Simulation summary

formula, space group, case, theory, remark, result, experimental value
IrLiRb2Br6, #164, -, DD-PBE0, -, computed band gap 4.30 eV, -
AsP3Te6, #6, -, rSCAN, doubtful: it includes the strain energy of another functional's geometry, energy of mixing from As2Te3 and P2Te3 in the R-3m structure -11.63 meV/atom, -
KB2AsO6, #148, -, r2SCAN, without LO-TO splitting, top optical phonon 1238 cm⁻¹, -
ZrMg2O4, #74, -, rigid-ion Morse (force field), -, volume 12.0 Å³ per atom, -
PdYAs, #216, -, LDA, -, mean electron mass 0.09 electron masses, -
ZnBeSi2As4, #82, -, SCAN0, -, volume 19.8 Å³ per atom, -
Cu4NbMg, #216, -, SCAN, -, volume 13.4 Å³ per atom, -
GaMnSi, #139, (001) in-plane biaxial strain of +1%, HISS, -, "density of states within about 0.2 eV of the Fermi level 0.164 states/eV per atom; energy relative to the unstrained cell 2.994 meV/atom; mean in-plane stress, positive in tension 3.667 GPa", -
NiLaGe2Si, #107, -, MACE-MPA-0 (machine-learned potential), -, shear modulus (Hill average) 50.82 GPa; Young's modulus (Hill average) 129.8 GPa; elastic constant C11 145.7 GPa; elastic constant C12 61.55 GPa; elastic constant C13 72.07 GPa; elastic constant C33 176.8 GPa, -
InB3Sb2As2, #160, -, PET-OMAD-S (machine-learned potential), -, elastic constant C44 43.13 GPa; Poisson's ratio (Hill average) 0.273; Vickers hardness (empirical estimate) 7.043 GPa; longitudinal speed of sound in a polycrystal 5.020 km/s; transverse speed of sound in a polycrystal 2.804 km/s; elastic Debye temperature 348.8 K, -
LaCaNaF6, #143, -, PBEsol, -, volume 13.2 Å³ per atom, -
Cu2CdVS2Se2, Fmm2, -, LDA, -, density of states within about 0.2 eV of the Fermi level 0.388 states/eV per atom; spin polarisation near the Fermi level 95.70 %; largest spin moment on one atom 1.036 μB, -
Ge6SiC, #160, -, PBEsol, -, density of states within about 0.2 eV of the Fermi level 0.085 states/eV per atom, -
defect stannite Ga2ZnSe4, #121, -, LDA, -, volume 22.8 Å³ per atom, -
Al2NiPtCo2, #99, -, PBEsol, -, density of states within about 0.2 eV of the Fermi level 0.816 states/eV per atom; spin polarisation near the Fermi level -41.41 %; shear modulus (Hill average) 94.17 GPa; Young's modulus (Hill average) 244.9 GPa; elastic constant C11 295.7 GPa; elastic constant C12 140.0 GPa, -
La2Rh, R-3m, -, HSE06, doubtful: it includes the strain energy of another functional's geometry, energy of formation -0.69 eV per atom, -
NaLi2ScP2, P-3m1, -, PBEsol, -, shear modulus (Hill average) 40.41 GPa; Young's modulus (Hill average) 89.81 GPa; elastic constant C11 130.7 GPa; elastic constant C12 25.30 GPa; elastic constant C13 16.34 GPa, -
Bi5SbWO12, P1, +4.5% biaxial strain in the (010) plane, CHGNet 0.3.0 (machine-learned potential), -, "energy relative to the unstrained cell 16.09 meV/atom; mean in-plane stress, positive in tension 3.104 GPa", -
CoKO2, #129, (001) in-plane biaxial strain of -2%, HSE06, not the ground state, lattice constant a 3.730 Å; lattice constant c 8.159 Å; density 3.805 g/cm³; mean distance to the nearest neighbour 2.031 Å; shortest distance from O to its first shell of neighbours 1.724 Å; longest distance from O to its first shell of neighbours 2.017 Å, "unstrained CoKO2 (tetragonal, P4/nmm): a = 3.81, c = 7.91 Å (powder diffraction), density 3.65 g/cm³ (powder, directly measured, not X-ray density)"
Pd2Ta3, #139, (001) in-plane biaxial strain of +2%, HSE06, -, computed band gap 0.00 eV, -
AlNiRuSc, #216, -, PET-OMat-S (machine-learned potential), without LO-TO splitting, top optical phonon 294 cm⁻¹, -
HfScMg, #129, -, HISS, -, density of states within about 0.2 eV of the Fermi level 0.621 states/eV per atom, -
AcCsO2, #194, -, LDA (VWN), doubtful, mean electron mass 0.57 electron masses, -
ordered Ga0.6Al0.4P0.6Sb0.4, #44, (001) in-plane biaxial strain of -1%, PET-OMat-S (machine-learned potential), -, "energy relative to the unstrained cell 1.442 meV/atom; mean in-plane stress, positive in tension -0.997 GPa", -